According to rev-vdW-DF2, N loss from TiNCl₃* to give TiCl₃* and N* on N/Ti-terminated TiN(100) has a Ti-N separation at the saddle point for the dissociating bond of 2.63 Å, an imaginary frequency of the transition state (magnitude, rigid slab) of 34 cm^-1, a q_Bader(ads) at the TS of -1.15 e and a change in forward activation energy on including zero-point energy of -0.03 eV.